## MgSnF6 (space group R-3)
a search for hops corrected in HSE06 (with a learned potential, which alone relaxed some or all structures) results
Em(V_F) for 3D percolation (HSE06): 1.234 eV

## ZnSnF6 (space group R-3, no. 148)
a search for hops corrected in HSE06 (with a learned potential, which alone relaxed some or all structures) results
remark: here with no correction for the supercell's size
Em(V_F) for 3D percolation (HSE06): 1.237 eV

## MgNi2F6 (space group P42/mnm, no. 136), ion: F, by: vacancy, directions: 3
a search for hops corrected in HSE06 (with a learned potential, which alone relaxed some or all structures) results
Em(V_F) for 3D percolation (HSE06): 0.847 eV

## ZnPdF6 (space group R-3, no. 148)
a search for hops corrected in HSE06 (with a learned potential, which alone relaxed some or all structures) results
Em(V_F) for 3D percolation (HSE06): 1.266 eV